First-principles data

| Formula | System | Theory | Remark | Result |
|---|---|---|---|---|
| second intermediate in the aqueous cleavage of the Si-N bond of SiF2-NH in the ring SiF2NH(SiH2NH)2 (a cluster model of silicon nitride) by OH⁻ | 3 further explicit waters, etchant at 1 mol/L, associative path; at this point: adduct | ωB97M-V/SMD//B3LYP-D4 | - | bond order (Wiberg) of the Si–N linkage to the departing fragment 0.40; IAO charge on the central Si atom 1.89 e; intrinsic atomic orbital (IAO) charge of the departing nitrogen -0.96 e; new-bond Si–O Wiberg index 0.78 |
| gaseous Mn(EtCp)2 | name: bis(ethylcyclopentadienyl)manganese | binary-encounter-Bethe (BEB) theory on Hartree-Fock orbitals with an ωB97M-V threshold | not checked against measurements; its ionization threshold is unsure; Hartree-Fock's electronic state may differ from DFT's; a ground state's spin is unsure | ionization rate constant Kiz for Maxwellian electrons at Te = 2 eV 2.3e-15 m³/s; ionization rate constant Kiz for Maxwellian electrons at Te = 3 eV 1.1e-14 m³/s; ionization rate constant Kiz for Maxwellian electrons at Te = 5 eV 5.6e-14 m³/s; ionization rate constant Kiz for Maxwellian electrons at Te = 10 eV 2.6e-13 m³/s |
| am-HfO₂ with a surface OH concentration of 6.7 per nm² | O atom (bonded to C, and to Hf of the surface; accepting an H bond from O) of intact adsorbed hexafluoroacetylacetone (enol), areal coverage of 0.84 per square nanometer | HSE06 ΔSCF on r2SCAN+rVV10 geometries | not checked against measurements; one small patch, and a learned potential made the glass; at best metastable, as a reacted form is lower; a bond of the surface opens | core-level O 1s binding-energy shift (relative to O bonded to C in gaseous Hhfac) -2.32 eV |
| reaction cyclo[CCHCHCHCH]* → cyclo[CCCHCHCH]* + H* on Mo/Si-terminated tetragonal MoSi2(110) | - | harmonic transition-state theory on r2SCAN+rVV10//rev-vdW-DF2 | the same calculation in rev-vdW-DF2 missed its lab check on barriers | log₁₀ of the forward rate constant kf (s⁻¹) at 200 °C 9.9; log₁₀ of the forward rate constant kf (s⁻¹) at 300 °C 10.6; log₁₀ of the forward rate constant kf (s⁻¹) at 400 °C 11.2; log10 of the site-normalized backward rate constant in s⁻¹ at unit coverages, 300 °C 3.6 |